DFT results

Formula  Symmetry  Functional  Computed band gap E$_{g}$ [eV]
trigonal ZrSiC$_{2}$  P3m1  PBEsol  0.3
LaSc5Al2O12  Cm  PBE  3.9